Calculated properties

Calculations on a complex of a vanadium atom occupying a Si lattice site and an As atom occupying a Si lattice site in 4H-silicon carbide (on the hexagonal site of Si and the quasi-cubic site of Si, net spin 1 μB at charge +1 and 2 μB at charge 0) with DFT-r2SCAN (remark: such values missed their lab check) yield an energy released on relaxing charge state +1 from the equilibrium geometry of charge state 0 to its own of 0.33 eV, a Huang–Rhys factor on the q = +1 potential energy surface, starting from the q = 0 structure of 4.0, an effective mode energy in charge state +1, one-dimensional +1/0 configuration coordinate of 73 meV, an energy released on relaxing charge state 0 from the equilibrium geometry of charge state +1 to its own of 0.32 eV, a Huang–Rhys factor on the q = 0 potential energy surface, starting from the q = +1 structure of 4.0 and an effective mode energy in charge state 0, one-dimensional +1/0 configuration coordinate of 72 meV.